Computed values

When diffusion of the pair of substitutional O and a vacancy on N sites along the Σ7 (21-30) twin boundary in WC-type TaN is calculated with r2SCAN (remark: not checked against measurements), the migration barrier (along [0001]) is 3.96 eV, the migration barrier (along [4-510]) is 5.16 eV, the migration barrier in the easiest direction minus the bulk's is -0.11 eV and the migration barrier in the easiest direction minus the bulk's, plus the segregation energy is -4.50 eV.

We ran r2SCAN on diffusion of the interstitial N along the coincidence interface of Al-terminated θ-CuAl2(001) with Ta-terminated WC-type TaN(0001) (matched at 3:15 surface cells, rotated by 15°, TaN strained by 0.1% and -3.7%) (remark: this method missed its lab check; an idealized interface; some host atoms leave their sites in the lowest form) and found that its migration barrier (along [010]) is 2.00 eV, its migration barrier (along [-100]) is 2.00 eV, its migration barrier in the easiest direction minus the bulk's is 0.23 eV and its migration barrier in the easiest direction minus the bulk's, plus the segregation energy is -0.23 eV.

When diffusion of the pair of substitutional P and a vacancy on Si sites along the (011) twin boundary in MnP-type NiSi is calculated with r2SCAN (remark: not checked against measurements), the migration barrier (along [100]) is 1.56 eV, the migration barrier (along [01-1]) is 1.56 eV, the migration barrier in the easiest direction minus the bulk's is 0.08 eV and the migration barrier in the easiest direction minus the bulk's, plus the segregation energy is -0.20 eV.

When Re migration by the vacancy mechanism in HfB2 in P6/mmm (on Hf's site, paired with a vacancy of Hf) is calculated with optB86b-vdW on r2SCAN geometries (remark: not checked against measurements; activation energies built on it missed their lab check), the migration barrier (within the (001) plane) is 6.00 eV, the upper bound on the migration barrier (in all three dimensions) is 9.01 eV and the top of the highest hop in which the guest moves (above the lowest guest-vacancy pair) is 6.00 eV.

We ran PBEsol on diffusion of the interstitial F along the coincidence interface of Al-terminated θ-CuAl2(001) with O-terminated α-quartz SiO2(0001) (matched at 3:5 surface cells, rotated by 15°, SiO2 strained by 3.5% and -0.4%) (remark: the same calculation in r2SCAN missed its lab check; an idealized interface) and found that its migration barrier (along [010]) is 1.71 eV, its migration barrier (along [-100]) is 1.71 eV, its migration barrier in the easiest direction minus the bulk's is 1.47 eV and its migration barrier in the easiest direction minus the bulk's, plus the segregation energy is -0.31 eV.

When Rh migration by the interstitial mechanism in W2C in P-31m is calculated with optB86b-vdW on r2SCAN geometries (remark: not checked against measurements), the migration barrier (within the (001) plane) is 1.49 eV, the migration barrier (in all three dimensions) is 2.63 eV and the solution energy at the highest saddle (against bulk Rh) is 5.31 eV.

We ran optB86b-vdW on r2SCAN geometries on Os migration by the interstitial mechanism in MoP in P-6m2 (remark: not checked against measurements) and found that its migration barrier (within the (001) plane) is 1.31 eV, its migration barrier (in all three dimensions) is 1.65 eV and its solution energy at the highest saddle (against bulk Os) is 7.92 eV.

We ran r2SCAN on interstitial Pt (Ptᵢ) diffusion in molybdenum mononitride in Pnma, no. 62 (axes b < c < a) (remark: not checked against measurements; the perfect host can distort, which makes this less sure) and found that its migration barrier (along [010]) is 2.84 eV, its migration barrier (within the (100) plane) is 3.23 eV, its upper bound on the migration barrier (in all three dimensions) is 3.35 eV, its solution energy at the highest saddle (against bulk Pt) is 10.94 eV, its energy of the true interstitial above the lowest form, where it takes a host atom's site is 1.49 eV and its migration barrier as a true interstitial, never resting on a host atom's site is 1.86 eV.

When vacancy-assisted Ag migration in rhodium monosilicide in Pnma, no. 62 (on Rh's site, paired with a vacancy of Rh, axes b < a < c) is calculated with RPBE on r2SCAN geometries (remark: not checked against measurements; an upper bound; activation energies built on it missed their lab check), the migration barrier (along [010]) is 2.84 eV, the upper bound on the migration barrier (within the (001) plane) is 2.96 eV, the upper bound on the migration barrier (in all three dimensions) is 3.13 eV and the top of the highest hop in which the guest moves (above the lowest guest-vacancy pair) is 2.10 eV.

We ran r2SCAN on diffusion of the pair of substitutional Ru and a vacancy on Al sites in bulk θ-CuAl2 (remark: not checked against measurements) and found that its migration barrier is 1.18 eV.

When vacancy-assisted Fe migration in rhodium aluminide in Pm-3m, no. 221 (on Al's site, paired with a vacancy of Al) is calculated with PBEsol on r2SCAN geometries (remark: not checked against measurements; activation energies built on it missed their lab check), the migration barrier (in all three dimensions) is 2.67 eV and the top of the highest hop in which the guest moves (above the lowest guest-vacancy pair) is 2.67 eV.

When interstitial Pd (Pdᵢ) diffusion in zirconium(IV) carbide in Fm-3m, no. 225 is calculated with RPBE on r2SCAN geometries (remark: not checked against measurements), the migration barrier (in all three dimensions) is 2.12 eV, the solution energy at the highest saddle (against bulk Pd) is 7.79 eV, the energy of the true interstitial above the lowest form, where it takes a host atom's site is 1.60 eV and the migration barrier as a true interstitial, never resting on a host atom's site is 0.52 eV.

When vacancy-assisted Sc migration in AlMo₃ in Pm-3n, no. 223 (on Mo's site, paired with a vacancy of Mo) is calculated with RPBE on r2SCAN geometries (remark: not checked against measurements; an upper bound; activation energies built on it missed their lab check), the migration barrier (along [010]) is 3.74 eV, the upper bound on the migration barrier (in all three dimensions) is 3.86 eV and the top of the highest hop in which the guest moves (above the lowest guest-vacancy pair) is 2.65 eV.

When Cr migration by the interstitial mechanism in wurtzite BeO in P63mc (path: the lowest for long-range travel, charge 0) is calculated with r2SCAN (remark: not checked against measurements), the migration barrier is 1.62 eV and the migration volume (positive if pressure raises the barrier) is 1.8 Å³.

We ran PBEsol on r2SCAN geometries on interstitial Ni (Niᵢ) diffusion in molybdenum monocarbide in P-6m2, no. 187 (remark: not checked against measurements) and found that its migration barrier (within the (001) plane) is 2.49 eV, its upper bound on the migration barrier (in all three dimensions) is 4.69 eV and its solution energy at the highest saddle (against bulk Ni) is 7.44 eV.

We ran HSE06 on r2SCAN geometries on vacancy-assisted Ag migration in vanadium aluminium carbide in P6₃/mmc, no. 194 (on Al's site, paired with a vacancy of Al) (remark: not checked against measurements; a hybrid on so coarse a k-mesh is unreliable in a metal; activation energies built on it missed their lab check) and found that its migration barrier (within the (001) plane) is 0.78 eV.